Calculated properties

Within r2SCAN, ThSmN<sub>2</sub>Br (space group #10) is found to have a mass density of 7.74 g/cc and a decomposition energy (negative if stable) of -2 meV atom⁻¹.
Within r2SCAN, BeMgB<sub>4</sub> (space group #65) is found to have an enthalpy of formation of -0.08 eV atom⁻¹.
CsBr<sub>3</sub> (space group #166) was studied in DD-r2SCANH with spin-orbit coupling, where its offset of the lowest direct gap above the band gap computed with DD-r²SCANH equals 0.20 eV.
Within r2SCAN, Na<sub>3</sub>Sm<sub>2</sub>B<sub>3</sub>O<sub>9</sub> (space group #40) is found to have a hydrostatic piezoelectric strain constant of 2.0 pC/N, a lowest principal piezoelectric d coefficient (E ∥ polar axis) of -2.0 pC/N, a max. piezoelectric shear coefficient d<sub>shear</sub> of 32.6 pC/N and a max. thickness-shear k² of 17.4 %.
Within r2SCAN, AlTi<sub>2</sub>B<sub>2</sub> (space group #166) is found to have an enthalpy of formation of -0.79 eV atom⁻¹.
Ni<sub>4</sub>Ho<sub>3</sub>CaB<sub>16</sub> (space group #119) was studied in PBEsol (remark: 4f moments left out), where its net magnetization equals 0.00 μB/atom.
Zr<sub>3</sub>P<sub>2</sub>Te (space group #166) was studied in r2SCAN, where its net magnetization equals 0.00 μB/atom.
Within the Bethe-Salpeter equation for an X-ray absorption spectrum (on r2SCAN's bands), H<sub>3</sub>OBF<sub>4</sub> (space group #146) is found to have a σ<sub>abs</sub> at the first B K-edge XAS peak (BSE) of 17.275 Mb.
Within r2SCAN, Ca2Pb5Sb (space group P4/mmm) is found to have a net magnetization of 0.00 μB/atom.
Within HSE06, BiBO<sub>3</sub> (space group #167) is found to have an enthalpy of formation of -1.84 eV atom⁻¹.
ReVO<sub>6</sub> (space group #5) was studied in r2SCAN, where its mass density equals 5.45 g/cc, its decomposition energy (negative if stable) equals 23 meV atom⁻¹ and its energy of cohesion equals 5.64 eV atom⁻¹.
Within r2SCAN+rVV10, TaRbCl<sub>6</sub> (space group #15) is found to have a calculated E<sub>gap</sub> of 3.08 eV.
Within r2SCAN, α-HfSrSe<sub>3</sub> is found to have an electronic contribution to the dielectric constant of 7.74.
Li2LaO2(OH) (space group P21/m) was studied in r2SCAN, where its electronic contribution to the dielectric constant equals 3.25, its lowest optical phonon frequency at Γ equals 100 cm-1 and its highest optical phonon frequency for q → 0 including the nonanalytic term equals 3758 cm-1.
Within r2SCAN, Au<sub>3</sub>AcBa<sub>2</sub>Si<sub>3</sub> (space group #187) is found to have a volume of 26.6 A^3/atom.
chalcopyrite AgAlS2 (space group I-42d) was studied in HSE06, where its enthalpy of formation equals -0.91 eV atom⁻¹.